First-principles data

Within GW (G0W0 from PBEsol), ZnCdGa$_{4}$O$_{8}$ [C2/m] is found to have a calculated bandgap of 2.57 eV.
SiSn [P63mc] (-1.5% biaxial strain in the (0001) plane, other dimensions held) was studied in r²SCAN+D3(BJ)+SOC, where its elastic strain energy equals 6.570 meV/atom and its mean in-plane stress (negative in compression) equals -2.704 GPa.
Within DFT (r2SCAN), SrAg$_{6}$F$_{8}$ [R$\bar{3}$] (-1.5% uniaxial strain along [1-100]) is found to have a volume of 15.6 Å³/atom.
Within r²SCAN+D3(BJ)-ATM, KRbTl$_{2}$O$_{2}$ [Cm] (remark: without LO-TO splitting) is found to have a highest phonon wavenumber at q = 0 (without LO–TO splitting) of 375 cm⁻¹.
SrAu$_{2}$GaSn [I$\bar{4}$m2] was studied in DFT (r2SCAN), where its volume equals 23.5 Å³/atom.
Sr$_{2}$Ag$_{2}$PAs [P$\bar{6}$m2] (at 4 GPa) was studied in optB86b-vdW, where its volume equals 22.3 Å³/atom.
Within HISS, V$_{5}$Al [Cmmm] (at 20 GPa) is found to have a lowest zone-centre optic mode frequency (negative when imaginary) of 175.2 cm⁻¹.
AuAlS$_{2}$ [I4/mcm] was studied in AM05, where its lowest zone-centre optic mode frequency (negative when imaginary) equals -195.4 cm⁻¹.